DFT results

1. Ni₃Cu₃Al₂ (space group No. 160), Ag replacing Cu (next to 4 Al, 1 Cu and 3 Ni), substituted fraction x = 1/12: rMS-RPBEl density of states within about 0.4 eV of the Fermi energy 0.538 states/eV per atom
2. Sc4CoNi3 (space group P4/mmm), (110) surface, 4.4 Å film: GGA-PBEsol work function Φ 3.34 eV
3. potassium niobium oxide (space group No. 221): HSE polycrystalline longitudinal sound velocity 8.911 km/s, S-wave velocity of the polycrystalline material 5.243 km/s, Debye temperature from elastic constants 743.2 K
4. palladium diselenide(010) surface (space group No. 205), 6.0 Å slab: GGA-PBEsol average nearest-neighbor distance 2.462 Å, vertical distance between the film's topmost and bottommost nuclei 4.653 Å, minimum atomic pair distance r_min 2.437 Å
5. La₂NiAg (space group No. 11): r²SCAN density of states within about 0.4 eV of the Fermi energy 0.831 states/eV per atom
6. Ta₂RhC (space group No. 166), neutral Rh vacancy defect, 28-atom supercell, elemental reference states: r²SCAN formation energy 2.98 eV
7. Li₅ZnCu (space group No. 5): r²SCAN+D3(BJ) density of states within about 0.4 eV of the Fermi energy 0.341 states/eV per atom
8. Mn₂Fe₃Co₂ (space group No. 12): MACE-MPA-0 (machine-learned potential) shear modulus (VRH average) 74.58 GPa, VRH Young's modulus 191.1 GPa, Poisson's ratio (Hill) 0.281, polycrystalline longitudinal sound velocity 5.457 km/s, S-wave velocity of the polycrystalline material 3.012 km/s, Debye temperature from elastic constants 443.9 K
9. Pt₂CoNi₄Al₇ (space group No. 6): r²SCAN average distance between Ni and its 8 nearest neighbours 2.504 Å, average distance between Co and its 8 nearest neighbours 2.485 Å
10. CoCu₂Al₄ (space group No. 12): DFT-LDA density of states within about 0.2 eV of the Fermi energy 0.514 states/eV per atom
11. Y₂GeCl₂, Br replacing Cl in a sheet, substituted fraction x = 1/14: HSEsol calculated widest gap in the density of states around EF 0.492 eV, calculated energy gap between occupied and unoccupied states 0.492 eV
12. ScInS2 (space group R-3m): PET-OMAD-S (machine-learned potential) (remark: without LO-TO splitting) maximum zone-center phonon frequency (no LO-TO splitting) 316 cm^-1